First-principles data

compound, system, functional, remark, result
AbA CaC BcB CbC stacked MoS₂ multilayer (layer number N = 4), "stacking listed bottom to top, anions in uppercase", LDA, not checked against measurements, "lattice constant set equal to that of the freestanding monolayer 3.120 Å; electrostatic potential difference (vacuum above minus vacuum below) 166.7 mV; 2D polarization Pz (+z upward, normal to the layers) 1.476 pC/m"
5-layer stack of WSe2 in AbA BcB CaC BcB CbC stacking, "stacking listed bottom to top, anions in uppercase", optB86b-vdW, not checked against measurements, "lattice constant set equal to that of the freestanding monolayer 3.297 Å; Eb per interface 24.98 meV Å⁻²; electrostatic potential difference (vacuum above minus vacuum below) -50.9 mV; 2D polarization Pz (+z upward, normal to the layers) -0.451 pC/m"
5-layer stack of BN in Ab Bc Ca Bc Ca stacking, "stacking listed bottom to top, anions in uppercase", optB86b-vdW, not checked against measurements, "lattice constant set equal to that of the freestanding monolayer 2.510 Å; Eb per interface 25.54 meV Å⁻²; electrostatic potential difference (vacuum above minus vacuum below) 285.2 mV; 2D polarization Pz (+z upward, normal to the layers) 2.525 pC/m"